First-principles data

According to HSE, ZnAl2P2S (space group Pmn2_1, no. 31) has a hole density-of-states effective mass (HSE06) of 1.14 mₑ, a hole Fermi surface complexity factor (HSE06) of 3.6, a HSE06 hole effective mass along the lightest direction of 0.21 mₑ, a min[E_VB1(k) − E_VB2(k)] for the top two valence bands near the VBM (HSE06) of 0.12 eV, an assured N_v*K* for holes (HSE06) of 3.6 and an assured hole density-of-states effective mass (HSE06) of 1.14 mₑ. According to HSE06 with spin-orbit coupling where it matters, at 300 K, TlGeCl3 (space group Pna2_1, no. 33) (carriers: holes) has a hole density-of-states effective mass (HSE06) of 0.60 mₑ. According to HSE06 with spin-orbit coupling where it matters, at 300 K, Sr2CaAl2As2P2 (space group C2/c, no. 15) (carriers: holes) has a hole density-of-states effective mass (HSE06) of 0.49 mₑ. At the HSE06 with spin-orbit coupling where it matters, at 300 K level, MgBe2N2 (space group P-3m1) shows a hole density-of-states effective mass (HSE06) of 1.84 mₑ. At the HSE06 with spin-orbit coupling where it matters, at 300 K level, MgZn2Be2Te5 (space group C2) (carriers: holes) shows a hole density-of-states effective mass (HSE06) of 0.60 mₑ. At the HSE06 with spin-orbit coupling where it matters, at 300 K level, Mg3PN (space group Pnma, no. 62) (carriers: holes) shows a hole density-of-states effective mass (HSE06) of 0.57 mₑ. At the HSE06 with spin-orbit coupling where it matters, at 300 K level, CdZnBe2Te4 (space group P21) shows a hole density-of-states effective mass (HSE06) of 0.43 mₑ. According to HSE06 with spin-orbit coupling where it matters, at 300 K, NH4GeCl3 (space group Pna2_1, no. 33) (carriers: holes) has a hole density-of-states effective mass (HSE06) of 0.67 mₑ. At the HSE06 with spin-orbit coupling where it matters, at 300 K level, Mg2CdS3 (space group Cmc2_1, no. 36) (carriers: holes) shows a hole density-of-states effective mass (HSE06) of 1.93 mₑ. At the HSE06 with spin-orbit coupling where it matters, at 300 K level, ordered Mg3As1.5P0.5 (space group Ia-3, no. 206) (carriers: holes) shows a hole density-of-states effective mass (HSE06) of 1.90 mₑ. According to HSE06 with spin-orbit coupling where it matters, at 300 K, AgCuMgSiTe4 (space group Pc) (carriers: holes) has a hole density-of-states effective mass (HSE06) of 0.50 mₑ. According to HSE06 with spin-orbit coupling where it matters, at 300 K, NiAs-type MgSe (space group P6_3/mmc, no. 194) has a hole density-of-states effective mass (HSE06) of 1.05 mₑ.